DFT results

The reaction O-SiCl3* + NH3 → O-SiCl2(NH2)* + HCl (co-reactant's ligand exchange; following O-H* + SiCl4 → O-SiCl3* + HCl; the grafted Si is bonded to one O of the surface) on α-cristobalite SiO₂(101) with 4.9 single Si-OH groups per nm² (cell cross-section 1.63 nm² parallel to the surface) was studied in transition-state theory on RPBE//r2SCAN+rVV10 (remark: r2SCAN+rVV10 missed its lab check on barriers; the products lie above the transition state), where its lg(k/s⁻¹), adsorbed state → TS, at 300 °C equals 7.2 and its lg(k/s⁻¹), adsorbed state → TS, at 400 °C equals 8.1.